First-principles data

MACE-MPA-0 (machine-learned potential) gives Pd7Ni5 (C2/m) an atomic volume of 13.7 Å³ per atom.